First-principles data

## otherwise bare Y2O3(111) slab in the bixbyite structure carrying 9.3 adsorbed HF per nm², removal of one surface atom as H2O(g), cell area 1.94 nm²
r²SCAN+rVV10 results
remark: not checked against measurements; a rebuilt layer, which a real surface needn't reach; an upper bound
E_rem, lowest value among the sites found, any ligands sourced from the surface: 0.84 eV

## amorphous InGaZnO4 with a surface OH density of 6.9 nm⁻², C atom (bonded to O, and to O and Ga of the surface) of intact adsorbed CO, surface concentration Γ = 0.86 nm⁻²
r²SCAN on r²SCAN+rVV10 geometries results
remark: one small patch, and a learned potential made the glass; the surface is metastable, as it has a lower form; at best metastable, as a reacted form is lower; a bond of the surface opens
Q_Bader of C (ground state): 1.32 e

## cristobalite-like GeSe2 (I-42d), Ti on Ge's site
hybrid DFT (HSE06) results
remark: this method missed its lab check on levels
spectral width of the emission at T = 300 K (h⁺ capture, initial q = -1): 0.26 eV

## diffusion of the interstitial O along the Σ5 (310)[001] symmetric tilt grain boundary in CsCl-type IrAl
DFT (PBEsol) results
remark: not checked against measurements
energy change on moving the defect from bulk IrAl to the boundary (negative if energetically favourable): -2.92 eV

## the gas-phase ion-pair formation e⁻ + CoCp(N2) → CoCp⁻ + N2⁺ + e⁻
r²SCAN-D4//ωB97X-D3(BJ) results
remark: not checked against measurements; a structure keeps a stray imaginary mode
0 K thermochemical threshold energy: 16.15 eV

## α-quartz O2Si, O vacancy (V_O), q = +2
DFT (r2SCAN) results
remark: such values missed their lab check
initial-state O 1s core-level binding energy shift relative to the pristine crystal for an atom 4.1 Å from the defect center: 1.69 eV
initial-state O 1s core-level binding energy shift relative to the pristine crystal for an atom 4.4 Å from the defect center: 2.64 eV

## ferroelectric LiNbO3 (R3c), Na at the Nb position (Na_Nb)
DFT (r2SCAN) results
remark: this charge state isn't settled
sodium Bader net charge at a total defect charge of +4: 0.89 e
sodium Bader net charge at a total defect charge of +3: 0.89 e
sodium Bader net charge at a total defect charge of +1: 0.87 e
sodium Bader net charge at a total defect charge of 0: 0.87 e
sodium Bader net charge at a total defect charge of -4: 0.87 e

## gas-phase reaction WBr6 + H2O → WBr5(OH) + HBr
transition-state theory on PBE0-D3(BJ) results
remark: not checked against measurements; the barrier from the reactants' complex may be much higher
log10 of the pseudo-first-order rate constant in s⁻¹ at 100 Pa of co-reactant and 200 °C: -5.4
log10 of the pseudo-first-order rate constant in s⁻¹ at 100 Pa of co-reactant and 300 °C: -3.9
log10 of the pseudo-first-order rate constant in s⁻¹ at 100 Pa of co-reactant and 400 °C: -2.8

## wurtzite Al0.67Sc0.33N with 2.08% Zn on the cation sublattice and 2.08% O on the anion sublattice, no applied stress, one SQS realization with cell contents Al31Sc16ZnN47O, uniformly poled (one domain)
DFT-LDA results
remark: not checked against measurements
stress-form piezoelectric constant (e33): 3.18 C/m²
stress-form piezoelectric constant (e31): -0.85 C/m²
stress-form piezoelectric constant (e15): -0.27 C/m²
e31,eff of a substrate-clamped thin film: -3.43 C/m²

## the gas-phase dissociative ionization e⁻ + CBrI2 → CI2 + Br⁺ + 2 e⁻
CCSD(T)//ωB97X-D3(BJ) results
remark: not checked against measurements
0 K thermochemical threshold energy: 14.03 eV

## wurtzite AlN co-doped with Zn (8.33% of cation sites) and V (4.17% of cation sites), no applied stress, one SQS realization with cell contents Al42Zn4V2N48, uniformly poled (one domain)
DFT-LDA results
remark: the same calculation in r2SCAN+rVV10 missed its lab check
d33: 6.3 pm/V
d31: -2.6 pm/V
d15: -3.1 pm/V
d33,f (clamped film, along c): 4.51 pm/V

## 180° wall with an (010) wall plane in the polar o-phase (Pca2_1) of Zr0.929Ce0.071O2, tetragonal component switched, polar layers matched across the boundary, locally orthorhombic Pbca, one sample of random alloy disorder on 168 sites
PBEsol on r²SCAN+rVV10 geometries results
remark: not checked against measurements
domain wall energy: -18 mJ/m²
mean barrier for the wall to move one step, held flat (with oxygen crossing the cation plane): 214 mJ/m²

## free-standing HfO2 slab (parent phase: monoclinic P21/c, orientation: (100), cation layers: 6), 1 O replaced by NH on each surface per 27 Å² cell
r²SCAN on r²SCAN+rVV10 geometries results
remark: not checked against measurements
surface energy γ (mean of both faces, relative to the crystal and free NH3 and H2O at 0 K): 2.6 J m⁻²
energy measured from bulk monoclinic (P21/c) and reservoirs of free NH3 and H2O at 0 K: 747.7 meV per cation
reaction energy ΔE per replacement of O with NH on the pristine film, consuming NH3 and releasing H2O (negative if favourable): 1.150 eV

## H interstitial in amorphous In-Zn-O (In:Zn = 2:1), sample #7, 168 atoms
DD-PBE0 results
remark: a learned potential made the glass; not checked against measurements
position of the (+1/-1) defect level below the bottom of the conduction band (energetically most favourable site for each charge, hydride centres only at -1): -0.91 eV
energy of the conduction band minimum relative to the (+1/-1) transition level, between each charge state's most favourable site: -0.60 eV

## Pt3Ge2 (Cmcm), r2SCAN structure, axes a < c < b
PBEsol + Boltzmann transport with a constant mean free path results
remark: the same calculation in r2SCAN missed its lab check; a component's sign depends on the scattering that is assumed
normal Hall coefficient at 295 K (low field along a, negative for n-type conduction): 0.662 ×10⁻¹⁰ m³/C
ordinary Hall effect (OHE) coefficient in a weak b-axis magnetic field at 295 K (negative for electrons): -0.346 ×10⁻¹⁰ m³/C
normal Hall coefficient at 295 K in a weak magnetic field parallel to c (negative for n-type conduction): -1.15 ×10⁻¹⁰ m³/C
directional mean of the ordinary Hall coefficient for ωcτ ≪ 1 at 295 K (RH < 0 for electrons): -0.279 ×10⁻¹⁰ m³/C

## the reaction SiF3N(CH3)2* → N(CH3)2* + SiF3* on Si-terminated CoSi2(111)
optB88-vdW//rev-vdW-DF2 results
remark: not checked against measurements
reaction energy at infinite separation of the adsorbed species: -0.54 eV

## otherwise H-covered 4H-SiC(0001), reaction SiH2(g) → SiH2* (addition to dangling bonds; one Si atom bonds to the bare site) at a bare Si atom, a neighbouring Si bears H, 0.98 nm² cell
RPBE//r²SCAN+rVV10 results
remark: not checked against measurements; a structure isn't fully relaxed
E_rxn (product vs. separated reactants): -2.09 eV

## the reaction SiH3CH3* → CH3* + SiH3* on Ru/Si-terminated CsCl-type RuSi(110)
rev-vdW-DF2 results
remark: this method missed its lab check; it probably has a faster way to split
activation energy (Ea) relative to the adsorbed reactant state: 1.39 eV
ETS relative to the gas-phase reactant: -0.26 eV

## clean (110) surface of RuAl, reacted COS (split into CO (on Ru) and S (on Al and Ru)), surface concentration Γ = 1.00 nm⁻²
r²SCAN on r²SCAN+rVV10 geometries results
remark: other products may be lower
work function with the adsorbate present: 5.19 eV

## polar o-phase (Pca21) ZrO2 (111) layer between two grounded Al (111) contacts, 6 cation planes thick, fcc Al strained to fit the film, abrupt single-domain model, polarization counted from cubic fluorite, planes counted from the interface that the polarization points away from
r²SCAN+rVV10 results
remark: not checked against measurements
plane-resolved DOS at E = EF in cation plane no. 1: 0.054 per eV per cation
plane-resolved DOS at E = EF in cation plane no. 2: 0.0038 per eV per cation
plane-resolved DOS at E = EF in cation plane no. 3: 0.00032 per eV per cation
plane-resolved DOS at E = EF in cation plane no. 4: 0.00041 per eV per cation
plane-resolved DOS at E = EF in cation plane no. 5: 0.0068 per eV per cation
plane-resolved DOS at E = EF in cation plane no. 6: 0.12 per eV per cation

## OH-terminated amorphous Al2O3 (7.2 OH nm⁻²), reaction O-H* + Ru(EtCp)(dmpd) → O-Ru(dmpd)* + EtCpH (Ru(EtCp)(dmpd) = (2,4-dimethylpentadienyl)(ethylcyclopentadienyl)ruthenium), cell footprint 1.11 nm², gas pressure set to 10 Pa
transition-state theory on HSE06-D3(BJ)//r²SCAN+rVV10 results
remark: r2SCAN+rVV10 missed its lab check on sticking probabilities; crowded by its periodic images; one patch of a glass that a learned potential made; the slab has a lower form; with estimated vibrations
log10 of the rate constant from the adsorbed state in s⁻¹ at 250 °C: -7.0

## NH2/NH-terminated amorphous Si3N4 (4.3 NH2/nm², 4.3 NH/nm²), thiophene adsorbed, supercell area of 1.16 nm²
r²SCAN+rVV10 results
remark: one patch of a glass that a learned potential made; the slab has a lower form
change in the cell's dipole moment on adsorption (positive if its positive end points outward): -0.04 e Å
ΔE_ZPE of adsorption: 0.02 eV
molar entropy of adsorption (harmonic) at 250 °C and 1 bar: -143 J/(mol K)

## N at the Σ3(110) twist GB in bcc Mo, interstitial segregant, 1.19 atoms/nm² of boundary
PBEsol + Landauer transport results
remark: the same calculation in r2SCAN missed its lab check on pure metals' clean boundaries; may not be converged
excess specific resistance relative to the clean boundary: 0.052 fΩ m²
specific resistance: 0.794 fΩ m²
1 − T̄ (T̄ = mean electron transmission probability): 48.7 %
specific Landauer conductance (per unit area): 0.6139 ×10¹⁵ S/m²

## single F-for-O substitution in an amorphous oxide with cation composition In:Ga:Zn = 2:1:1, O site originally coordinated by Zn (1.97 Å) and three In (2.16, 2.18 and 2.26 Å)
DD-PBE0 results
remark: a learned potential made the glass; not checked against measurements; one site in one model
reaction energy for filling the oxygen vacancy with ½F2 (charge state 0 → +1, Fermi level at the CBM, negative if favorable): -4.50 eV
reaction energy for filling the oxygen vacancy with ½F2 (charge state +2 → +1, Fermi level at the CBM, negative if favorable): -4.93 eV

## gaseous RhOCl, name: chlorooxorhodium
binary-encounter-Bethe (BEB) theory on Hartree-Fock orbitals with an ωB97M-V threshold results
remark: not checked against measurements; its ionization threshold is unsure; Hartree-Fock's electronic state may differ from DFT's
peak total electron-impact ionisation cross-section: 9.20 Å²
electron energy at the ionization cross section maximum: 82 eV

## amorphous In-Ga-Zn oxide (In:Ga:Zn = 3:1:2), H atom (of a hydroxyl; nearest O at 0.988 and 1.65 Å; its O has Ga at 1.92 Å (which has 5 O), Zn at 1.94 Å (5 O)) at an O vacancy holding two H (charge +2; as one H on metal and a hydroxyl; the missing O was bonded to 2 In and 1 Ga; nearest metals In at 2.1 Å, In at 2.4 Å, Ga at 2.4 Å, Ga at 3.2 Å and Zn at 3.5 Å)
HSE06 on r²SCAN geometries results
remark: such values missed their lab check, which had only other elements; a learned potential made the glass
²H NMR quadrupolar coupling parameter C_Q: 0.215 MHz
EFG asymmetry parameter η: 0.03

## Fe on Se's site in free-standing monolayer 2H-MoSe2
rev-vdW-DF2 results
remark: a lower bound, as the guest's own compounds aren't counted; not checked against measurements
E^f(q = 0) at the Mo-rich limit, Fe chemical potential set by bulk bcc Fe: 3.00 eV
E^f(q = 0) at the Se-rich limit, Fe chemical potential set by bulk bcc Fe: 3.92 eV

## surface reaction Co(CO)(NO)_ads → Co(CO)_ads + NO_ads over Co(0001)
harmonic transition-state theory on rev-vdW-DF2 results
remark: this method missed its lab check on barriers; a ligand is bound by another atom than usual
log10 of the forward rate constant in s⁻¹ at 200 °C: 9.1
log10 of the forward rate constant in s⁻¹ at 300 °C: 9.8
log10 of the forward rate constant in s⁻¹ at 400 °C: 10.4

## amorphous Ga-Zn-O with Ga:Zn = 1:2, O atom (bonded to 2 Ga and 1 Zn; to 2 Ga and 2 Zn without the defect; 2.45 Å from the defect) at an O vacancy holding one H (charge +1; as H on metal; the missing O was bonded to 1 Ga and 3 Zn; nearest metals Ga at 1.8 Å, Zn at 1.9 Å, Zn at 2.4 Å, Zn at 3.0 Å and Zn at 3.2 Å)
HSE06 on r²SCAN geometries results
remark: such values missed their lab check; a learned potential made the glass
¹⁷O quadrupole coupling constant (C_Q): 5.68 MHz

## single Rh adatom at an A-type step on Rh(111) with Ti in every other edge site
transition-state theory on RPBE with PBEsol's prefactor results
remark: the same calculation in r2SCAN+rVV10 missed its lab check on barriers; the added element's arrangement is assumed
ledge-diffusion hop rate per path along the step bottom at 25 °C: 0.10 s⁻¹
ledge-diffusion hop rate per path along the step bottom at 100 °C: 54 s⁻¹
ledge-diffusion hop rate per path along the step bottom at 250 °C: 70000 s⁻¹
ledge-diffusion hop rate per path along the step bottom at 400 °C: 3.7e+06 s⁻¹

## Ba7Al13 intermetallic (P-3m1), r2SCAN-optimized geometry
r²SCAN + spin-orbit coupling + Boltzmann transport with a constant relaxation time results
remark: the same calculation in r2SCAN missed its lab check on Hall coefficients for a constant mean free path; a component's sign depends on the scattering that is assumed; so anisotropic that a polycrystal's value can lie far from the mean
normal Hall coefficient at 295 K (low field along a, negative for n-type conduction): 7.46 ×10⁻¹⁰ m³/C
normal Hall coefficient at 295 K in a weak magnetic field parallel to c (negative for n-type conduction): -2.29 ×10⁻¹⁰ m³/C
directional mean of the ordinary Hall coefficient for ωcτ ≪ 1 at 295 K (RH < 0 for electrons): 4.21 ×10⁻¹⁰ m³/C

## zinc-blende InAs (F-43m), F on As's site, charge +2, F relaxed off the site
DFT (r2SCAN) results
remark: the host's gap nearly or wholly closes in this functional; rough, as a distortion around the defect is nearly unstable
on-site IFC of F (softest axis): 1.2 eV/Å²
middle eigenvalue of the on-site force-constant matrix of F: 2.4 eV/Å²
maximum principal value of the onsite force-constant tensor Φii of the fluorine atom: 6.0 eV/Å²